Calculations on a dilute Fe dopant in ZrAl3-type MnPd₃ with DFT (r2SCAN) (remark: it replaces Mn; with a chemical potential of -1.28 eV for the replaced atom) yield a heat of solution from its element of -0.40 eV. Calculations on a dilute Y dopant in Cr₂GaC (P6₃/mmc) with DFT (r2SCAN) (remark: it replaces Cr; with a chemical potential of -0.17 eV for the replaced atom) yield a heat of solution from its element of -0.31 eV. With DFT (r2SCAN), we obtain for a dilute Cu dopant in FePd₂Se₂ (Ibam) (remark: it replaces Fe; with a chemical potential of -0.19 eV for the replaced atom) a heat of solution from its element of 0.22 eV. With DFT (r2SCAN), we obtain for a dilute Al dopant in CaPdIn (Pnma) (remark: it replaces In; with a chemical potential of -0.78 eV for the replaced atom) a heat of solution from its element of -0.69 eV. Calculations on a dilute Ni dopant in MoRu₇ (P6̄m2) with DFT (r2SCAN) (remark: it replaces Ru; with a chemical potential of -0.02 eV for the replaced atom) yield a heat of solution from its element of 0.20 eV. Calculations on a dilute Ru dopant in full-Heusler Co₂FeAl with DFT (r2SCAN) (remark: it replaces Co; with a chemical potential of -0.45 eV for the replaced atom) yield a heat of solution from its element of -0.28 eV. Calculations on a dilute Si solute in rock-salt ScSe (Fm-3m) with DFT (r2SCAN) (remark: it replaces Se; with a chemical potential of -3.57 eV for the replaced atom) yield a heat of solution from its element of -2.34 eV. With DFT (r2SCAN), we obtain for a dilute Zr dopant in D03 TaW₃ (remark: it replaces Ta; with a chemical potential of -0.29 eV for the replaced atom) a heat of solution from its element of 0.56 eV. With DFT (r2SCAN), we obtain for a dilute Ba dopant in SrNi₂P₂ (I4/mmm) (remark: it replaces Sr; with a chemical potential of -2.15 eV for the replaced atom) a heat of solution from its element of -2.04 eV. With DFT (r2SCAN), we obtain for a dilute P dopant in LiTbGe (P6̄2m) (remark: it replaces Ge; with a chemical potential of -2.46 eV for the replaced atom) a heat of solution from its element of -3.68 eV. Calculations on a dilute Ni dopant in λ-WFe₂ with DFT (r2SCAN) (remark: it replaces Fe; with a chemical potential of 0.0 eV for the replaced atom) yield a heat of solution from its element of -0.07 eV. With DFT (r2SCAN), we obtain for a dilute Sb dopant in AlB2-type YSi₂ (remark: it replaces Si; with a chemical potential of 0.0 eV for the replaced atom) a heat of solution from its element of 1.08 eV. With DFT (r2SCAN), we obtain for a dilute Zn solute in AlB2-type YB2 (P6/mmm) (remark: it replaces B; with a chemical potential of -0.94 eV for the replaced atom) a heat of solution from its element of 0.98 eV. With DFT (r2SCAN), we obtain for a dilute V solute on Mo's site in Mo2N (I41/amd) (remark: with a chemical potential of 0.0 eV for the replaced atom) a heat of solution from its element of -1.12 eV. With DFT (r2SCAN), we obtain for a dilute Ba dopant in body-centered cubic Ta (remark: it replaces Ta) a heat of solution from its element of 4.64 eV, a heat of solution at saturation of 4.64 eV, a change of volume of 9.1 Å³ per solute atom and a strongest binding with a neighbouring vacancy of 1.62 eV. Calculations on a dilute Cu dopant in YMgAg (P6̄2m) with DFT (r2SCAN) (remark: it replaces Ag; with a chemical potential of -0.63 eV for the replaced atom) yield a heat of solution from its element of -0.38 eV. With DFT (r2SCAN), we obtain for a dilute Sc solute in L10 FePt (P4/mmm) (remark: it replaces Fe; with a chemical potential of -0.43 eV for the replaced atom) a heat of solution from its element of -2.34 eV. Calculations on a dilute In dopant in L10 MnIr with DFT (r2SCAN) (remark: it replaces Ir; with a chemical potential of -0.66 eV for the replaced atom) yield a heat of solution from its element of 0.06 eV. With DFT (r2SCAN), we obtain for a dilute Ge dopant in Cu₃AsSe₄ (I4̄2m) (remark: it replaces As; with a chemical potential of -0.28 eV for the replaced atom) a heat of solution from its element of -1.31 eV. Calculations on a dilute Sn dopant in ScV₂Al₂₀ (Fd3̄m) with DFT (r2SCAN) (remark: it replaces Al; with a chemical potential of 0.0 eV for the replaced atom) yield a heat of solution from its element of 0.44 eV. With DFT (r2SCAN), we obtain for a dilute Cr solute in fcc Ir (Fm-3m) (remark: it replaces Ir) a heat of solution from its element of -0.88 eV, a heat of solution at saturation of 0.24 eV, a change of volume of -1.6 Å³ per solute atom and a solute moment of 2.3 μB. Calculations on a dilute Ag dopant in TiRu₃O₈ (Immm) with DFT (r2SCAN) (remark: it replaces Ti; with a chemical potential of -7.78 eV for the replaced atom) yield a heat of solution from its element of 1.93 eV. Calculations on a dilute Sn dopant in NiAs-type ScTe with r²SCAN+rVV10 (remark: it replaces Te; with a chemical potential of -2.6 eV for the replaced atom) yield a heat of solution from its element of -1.55 eV. With DFT (r2SCAN), we obtain for a dilute F-on-P substitution in CaPd₂P₂ (I4/mmm) (remark: with a chemical potential of -0.46 eV for the replaced atom) a heat of solution from its element of -1.79 eV. Calculations on a dilute Rh dopant in ordered W₀.₈₇₅Mo₀.₁₂₅ (Im3̄m) with DFT (r2SCAN) (remark: it replaces Mo; with a chemical potential of -0.02 eV for the replaced atom) yield a heat of solution from its element of 0.93 eV. Calculations on a dilute Sb solute in graphite (C) (P63/mmc) with r²SCAN+rVV10 (remark: it replaces C) yield a heat of solution from its element of 8.42 eV, a heat of solution at saturation of 8.42 eV, a change of volume of 12.0 Å³ per solute atom and a strongest binding with a neighbouring vacancy of 8.82 eV. Calculations on a dilute Sr solute in CoRu (Pmma) with DFT (r2SCAN) (remark: it replaces Ru; with a chemical potential of 0.0 eV for the replaced atom) yield a heat of solution from its element of 3.74 eV. With DFT (r2SCAN), we obtain for a dilute Co solute in NbSiAs (P4/nmm) (remark: it replaces Si; with a chemical potential of -0.35 eV for the replaced atom) a heat of solution from its element of 1.01 eV. Calculations on a dilute Al dopant in WFeB (Pnma) with DFT (r2SCAN) (remark: it replaces Fe; with a chemical potential of 0.0 eV for the replaced atom) yield a heat of solution from its element of 0.39 eV. Calculations on a dilute S dopant in In (I4/mmm) with DFT (r2SCAN) (remark: it replaces In) yield a heat of solution from its element of -0.09 eV, a heat of solution at saturation of 1.32 eV and a change of volume of -1.4 Å³ per solute atom. Calculations on a dilute O-on-B substitution in AlB₂ (P6/mmm) with DFT (r2SCAN) (remark: with a chemical potential of -0.09 eV for the replaced atom) yield a heat of solution from its element of 0.31 eV. With DFT (r2SCAN), we obtain for a dilute Al dopant in Nb₂CS MAX phase (P6₃/mmc) (remark: it replaces S; with a chemical potential of -2.07 eV for the replaced atom) a heat of solution from its element of 0.69 eV.